Compound, Symmetry, System, Method, Work function φ [eV]
Hf2 N1 Zn1(10-10) surface, "P6₃/mmc, No. 194", -, DFT (r2SCAN), 3.53
MgPt5P, P4/mmm, (112) surface, DFT (r2SCAN), 5.13
Ge3 V5(101) surface, "I4/mcm, No. 140", -, DFT (r2SCAN), 4.25
Ge1 Mg2 N2(100) surface, "P4₂/mbc, No. 135", -, DFT (r2SCAN), 4.19